Computed values

B11 ZrAg | r2SCAN | root-mean-square displacement of Zr along one axis at 298 K 0.075 angstrom | root-mean-square displacement of Ag along one axis at 298 K 0.091 angstrom
HgBeS2 [Pna21] | r2SCAN | root-mean-square displacement of Hg along one axis at 298 K 0.131 angstrom | root-mean-square displacement of Be along one axis at 298 K 0.099 angstrom | root-mean-square displacement of S along one axis at 298 K 0.093 angstrom
tetragonal CoGe2 [I4/mcm, #140] | r2SCAN | root-mean-square displacement of Co along one axis at 298 K 0.086 angstrom | root-mean-square displacement of Ge along one axis at 298 K 0.077 angstrom
monoclinic LaAg2O4 [C2/c, #15] | r2SCAN | root-mean-square displacement of Ag along one axis at 298 K 0.075 angstrom | root-mean-square displacement of La along one axis at 298 K 0.075 angstrom | root-mean-square displacement of O along one axis at 298 K 0.089 angstrom
ZnCo3F8 [C222] | r²SCAN+U | root-mean-square displacement of Zn along one axis at 298 K 0.102 angstrom | root-mean-square displacement of Co along one axis at 298 K 0.097 angstrom | root-mean-square displacement of F along one axis at 298 K 0.113 angstrom
cubic Sc3SnB [Pm-3m, #221] | r2SCAN | root-mean-square displacement of Sc along one axis at 298 K 0.080 angstrom | root-mean-square displacement of Sn along one axis at 298 K 0.083 angstrom | root-mean-square displacement of B along one axis at 298 K 0.070 angstrom
monoclinic SrAgO2 [C2/m, #12] | r2SCAN | root-mean-square displacement of Ag along one axis at 298 K 0.099 angstrom | root-mean-square displacement of Sr along one axis at 298 K 0.090 angstrom | root-mean-square displacement of O along one axis at 298 K 0.099 angstrom
monoclinic Er(SeO3)F [P2_1/c, #14] | r2SCAN | root-mean-square displacement of Er along one axis at 298 K 0.071 angstrom | root-mean-square displacement of Se along one axis at 298 K 0.074 angstrom | root-mean-square displacement of O along one axis at 298 K 0.096 angstrom | root-mean-square displacement of F along one axis at 298 K 0.103 angstrom